Computed values

FeB (space group Cmcm), +2.25% shear strain between [100] and [001]
functional: hybrid DFT (HSE06)
remark: doubtful: the cell isn't fully relaxed
calculated band gap: 0.00 eV
experiment: unstrained FeB (Pnma): band gap 0 eV (a metal, no gap)

Al6N5P (space group #157)
functional: DFT (r2SCAN)
calculated band gap: 3.90 eV

YGa (space group #63)
functional: DFT (PBEsol)
calculated band gap: 0.00 eV

CsGaSe2-mC16, fixed CsAlSe2 cell
functional: mTASK
calculated band gap: 4.04 eV